CsCo3O6 (C2/m), (010) surface, 8.4 Å film by HISS -> largest spin moment on one atom 2.293 μB
Sc₂V₂O₇ (C2/m) by DFT-PBEsol -> largest spin moment on one atom 0.770 μB
Ga₂V₂O₇ (C2/m), (110) face, 4.9 Å film by HISS -> largest spin moment on one atom 0.798 μB
HNiOCl (Cm) by LDA+U -> largest spin moment on one atom 1.674 μB
SrMnZrN₃, (110)-oriented film, about 9 Å thick (on the ordered crystal's own axes), with Ba for the outermost Sr by DFT-r2SCAN -> largest spin moment on one atom 2.256 μB
copper(II) tantalate (CuTa₂O₆) (P1̄), (001) face, 5.9 Å film by DFT-PBEsol (remark: not the ground state) -> largest spin moment on one atom 0.625 μB
VNbO₄ (C2/m) by N12 -> largest spin moment on one atom 1.740 μB
2H-NbS2 (P63/mmc), V substituting for Nb, 1 in 8 by HISS -> largest spin moment on one atom 1.851 μB
RbCrSe₂ (R3m) by r2SCAN+rVV10 -> largest spin moment on one atom 3.116 μB
Mn₄N₃ (I4/mmm) by DFT-HSE06 -> largest spin moment on one atom 3.776 μB
Cs₂RbFeF₆ (Fm3̄m), (110) face, 9.7 Å film by r2SCAN+rVV10 -> largest spin moment on one atom 4.167 μB
Rb₂LiCrBr₆ (P3̄m1), (101̄0) face, 18.9 Å film by DFT-PBEsol -> largest spin moment on one atom 2.858 μB
GdPdCd (P6̄2m) by BEEF-vdW -> largest spin moment on one atom 6.803 μB
RbHoS₂ (R3̄m) by HLE16 (remark: not the ground state) -> largest spin moment on one atom 3.338 μB
Mg₂VO₃ (Immm) by mBEEF -> largest spin moment on one atom 2.593 μB
MgScCrS₄ (Imma) by mTASK -> largest spin moment on one atom 3.388 μB
MgTa2O6 (P42/mnm), Re substituting for Ta, 1 in 8 by DFT-r2SCAN (remark: doubtful) -> largest spin moment on one atom 1.101 μB
Li₄NpO₅ (I4/m) by DFT-HSE06 -> largest spin moment on one atom 1.219 μB
Ca₆CoNiMn₂O₁₂ (R32) by DFT-r2SCAN (remark: not the ground state) -> largest spin moment on one atom 2.737 μB, energy of mixing from Ca3CoMnO6 and Ca3NiMnO6 in the R-3c structure 0.939 meV/atom
Ba3NiO4 (R-3c) by vdW-DF2 -> largest spin moment on one atom 1.241 μB
YCuF₆ (R3̄) by DFT-PBEsol -> largest spin moment on one atom 1.158 μB
FeAlF₆ (P3̄1c) by HLE16 -> largest spin moment on one atom 4.213 μB
LaCu₂O₄ (I4₁/a) by DFT-HSE06 (remark: doubtful: the cells may differ in a second way, such as a distortion that only some of them made, so their differences needn't come from the stated change) -> largest spin moment on one atom 0.483 μB
orthorhombic perovskite scandium aluminate, tantalum incorporated on the aluminum sublattice (Ta_Al), 1 in 8 by HISS (remark: doubtful: differences from other cells or methods may come from unequal k-meshes, smearings or other settings) -> largest spin moment on one atom 0.775 μB